[optB86b-vdW on r2SCAN geometries] TiSi [Pnma, no. 62], vacancy-mediated Ni diffusion, on Ti's site, paired with a vacancy of Ti, axes b < c < a, rich limits set by the pure elements or spontaneous vacancies, ignoring other compounds (remark: the same calculation in r2SCAN missed its lab check; diffusion in real samples may be far faster): activation energy of diffusion with equilibrium vacancies, Ti-rich = 6.04 eV, activation energy of diffusion with equilibrium vacancies, Si-rich = 4.49 eV
[RPBE on r2SCAN geometries] ScAl [Pm3̄m, no. 221], vacancy-mediated Ti diffusion, on Sc's site, paired with a vacancy of Sc, rich limits set by the pure elements or spontaneous vacancies, ignoring other compounds (remark: the same calculation in r2SCAN missed its lab check; the whole cell distorts, so it may depend on the cell's size; diffusion in real samples may be far faster): activation energy of diffusion with equilibrium vacancies, Sc-rich = 2.44 eV, activation energy of diffusion with equilibrium vacancies, Al-rich = 1.58 eV